First-principles data

The (010) surface of CoPt2Ge4 [C2/m] (8.3 Å film) was studied in rev-vdW-DF2, where its mean density of states in a window of roughly ±0.2 eV centred on E$_F$ equals 0.534 states/eV per atom.
The (11$\bar{2}$0) surface of WC-type ZrSe [P$\bar{6}$m2] (d$_{slab}$ = 10.6 Å) was studied in HSE06, where its mean density of states in a window of roughly ±0.2 eV centred on E$_F$ equals 0.236 states/eV per atom.
Within PBEsol, the (010) surface of La3Pd3Ge [Imm2] (8.6 Å film) is found to have a mean density of states in a window of roughly ±0.2 eV centred on E$_F$ of 0.714 states/eV per atom.
VRuIrGa [F$\bar{4}$3m] was studied in PBEsol, where its mean density of states in a window of roughly ±0.2 eV centred on E$_F$ equals 0.997 states/eV per atom, its ⟨v$_F$⟩ equals 1.601 10⁵ m/s, its spin polarisation near the Fermi level equals 77.04 %, its G$_{VRH}$ equals 77.69 GPa, its Hill Young's modulus E$_H$ equals 212.2 GPa and its c$_{11}$ equals 323.4 GPa.
The (001) surface of Y$_2$Ge$_3$ [Immm] (d$_{slab}$ = 12.5 Å) was studied in HSE06, where its mean density of states in a window of roughly ±0.2 eV centred on E$_F$ equals 0.509 states/eV per atom.
Within MS0, the (100) surface of FeCoPt [I4mm] (5.3 Å film) is found to have a mean density of states in a window of roughly ±0.2 eV centred on E$_F$ of 0.564 states/eV per atom, a spin polarisation near the Fermi level of -41.68 % and a maximum local spin moment of 3.103 μB.
The (010) surface of FeCo$_6$Ga$_5$ [Cmmm] (d$_{slab}$ = 12.1 Å) was studied in r2SCAN, where its mean density of states in a window of roughly ±0.2 eV centred on E$_F$ equals 0.495 states/eV per atom, its spin polarisation near the Fermi level equals 3.73 % and its maximum local spin moment equals 2.943 μB.
The (10$\bar{1}$0) surface of V$_2$ZnN [P6$_3$/mmc] (d$_{slab}$ = 5.0 Å) was studied in PBEsol, where its mean density of states in a window of roughly ±0.2 eV centred on E$_F$ equals 0.954 states/eV per atom.
Within r²SCAN+SOC, the (10-10) surface of ScZr2N3 [P-3m1] (8.3 Å film) is found to have a mean density of states in a window of roughly ±0.2 eV centred on E$_F$ of 0.412 states/eV per atom.
The (100) surface of SrCaSi$_4$ [I$\bar{4}$m2] (d$_{slab}$ = 4.3 Å) was studied in HSE03+SOC, where its mean density of states in a window of roughly ±0.2 eV centred on E$_F$ equals 0.528 states/eV per atom.
Within rev-vdW-DF2, the (100) surface of Nb2Ir2In [P4/mbm] (11.5 Å film) is found to have a mean density of states in a window of roughly ±0.2 eV centred on E$_F$ of 0.818 states/eV per atom.
Within r²SCAN+SOC, the (11$\bar{2}$0) surface of TaSnSe$_2$ [P$\bar{6}$m2] (d$_{slab}$ = 8.5 Å) is found to have a mean density of states in a window of roughly ±0.2 eV centred on E$_F$ of 0.342 states/eV per atom.
Zr$_2$TaC$_2$N [P3m1] was studied in MS-PBEl, where its mean density of states in a window of roughly ±0.2 eV centred on E$_F$ equals 0.281 states/eV per atom.
Within PBEsol, PtPd$_4$Ni$_4$ [I4/mmm] is found to have a mean density of states in a window of roughly ±0.2 eV centred on E$_F$ of 1.555 states/eV per atom, a spin polarisation near the Fermi level of -71.51 %, a G$_{VRH}$ of 80.47 GPa, a Hill Young's modulus E$_H$ of 214.8 GPa, a c$_{11}$ of 335.4 GPa and a c$_{12}$ of 137.6 GPa.
The (100) surface of CaPdPtGe$_2$ [P4/nmm] (d$_{slab}$ = 8.6 Å) was studied in HSE06, where its mean density of states in a window of roughly ±0.2 eV centred on E$_F$ equals 0.424 states/eV per atom.
A (001) slab of Mn$_3$Co$_2$ (film thickness ca. 9 Å, Miller–Bravais indices {11-21} in the hexagonal parent, Fe substitution at the outermost Co positions) was studied in BEEF-vdW (remark: doubtful), where its mean density of states in a window of roughly ±0.2 eV centred on E$_F$ equals 1.447 states/eV per atom, its spin polarisation near the Fermi level equals -5.65 % and its maximum local spin moment equals 2.961 μB.
Within PBEsol, the (100) surface of Pd$_8$AuSn$_2$ [C2/m] (d$_{slab}$ = 13.3 Å) is found to have a mean density of states in a window of roughly ±0.2 eV centred on E$_F$ of 0.540 states/eV per atom.
Within PBEsol, the (100) surface of PdGeBi [C2/m] (d$_{slab}$ = 8.8 Å) is found to have a mean density of states in a window of roughly ±0.2 eV centred on E$_F$ of 0.408 states/eV per atom.
Within SG4, the (10$\bar{1}$0) surface of La$_3$Pd$_2$CuIn$_3$ [P$\bar{6}$2m] (d$_{slab}$ = 19.7 Å) is found to have a mean density of states in a window of roughly ±0.2 eV centred on E$_F$ of 0.750 states/eV per atom.
The (10-10) surface of CaZnIn [P-62m] (18.8 Å film) was studied in PBEsol, where its mean density of states in a window of roughly ±0.2 eV centred on E$_F$ equals 0.569 states/eV per atom.
The (11-20) surface of TiNbAl [P63/mmc] (9.2 Å film) was studied in r2SCAN, where its mean density of states in a window of roughly ±0.2 eV centred on E$_F$ equals 0.875 states/eV per atom.
The (100) surface of AuAg$_5$Zn$_6$ [C2/m] (d$_{slab}$ = 20.3 Å) was studied in PBEsol, where its mean density of states in a window of roughly ±0.2 eV centred on E$_F$ equals 0.287 states/eV per atom.
Ti$_2$MoCu [Fm$\bar{3}$m] was studied in TM, where its mean density of states in a window of roughly ±0.2 eV centred on E$_F$ equals 0.814 states/eV per atom and its ⟨v$_F$⟩ equals 3.390 10⁵ m/s.
The (11$\bar{2}$0) surface of zeta-Ti$_4$N$_3$ (d$_{slab}$ = 7.4 Å) was studied in PBEsol, where its mean density of states in a window of roughly ±0.2 eV centred on E$_F$ equals 0.557 states/eV per atom.